First-principles data

| Compound | Case | Functional | Result |
|---|---|---|---|
| aqueous species Al(OH)2(H2O)–NH2 | before reaction begins at the bond denoted by the dash | B3LYP-D4/C-PCM | r(Al–N_leaving) 1.962 Å |
| transition state of the gas-phase ligand exchange Mo((CH3)3CN)2(N(CH3)2)2 + AlH3 → MoH((CH3)3CN)2(N(CH3)2) + AlH2(N(CH3)2) | reaction step 2 of 2 on the singlet potential energy surface | ωB97X-V | r_Al–N (bond formed during the reaction) 1.88 Å; Al-N MBO (bond formed on reaction) 0.75 |